Calculated properties

Compound; System; Functional; Remark; Result
N2O(ads) → N2(ads) + O(ads) on Ru(0001) at an O precoverage of 9.8 nm⁻²; 1.02 nm² of surface per periodic cell; harmonic transition-state theory on r2SCAN+rVV10//rev-vdW-DF2; "the same calculation in rev-vdW-DF2 missed its lab check on clean surfaces' barriers; the barrier may be too high, as the path starts above the reactants' lowest state"; "log10 of the forward rate constant in s⁻¹ (200 °C) 7.4; log10 of the forward rate constant in s⁻¹ (300 °C) 8.2; log10 of the forward rate constant in s⁻¹ (400 °C) 8.8; log10 of the backward rate constant in s⁻¹ (300 °C, per site at unit coverages) -12.8; log10 of the reaction probability per collision from the gas (300 °C, if the layer doesn't block it) -0.2"
reaction Al(CH3CH(CH2)CH3)2(CH3)* → Al(CH3CH(CH2)CH3)2* + CH3* on Al-terminated D023-ZrAl3(110); -; harmonic transition-state theory on r2SCAN+rVV10//rev-vdW-DF2; the same calculation in rev-vdW-DF2 missed its lab check on barriers; "log10 of the forward rate constant in s⁻¹ (200 °C) 12.1; log10 of the forward rate constant in s⁻¹ (300 °C) 12.3; log10 of the forward rate constant in s⁻¹ (400 °C) 12.3; log10 of the backward rate constant in s⁻¹ (300 °C, per site at unit coverages) 11.0; log10 of the reaction probability per collision from the gas (300 °C) 0.0"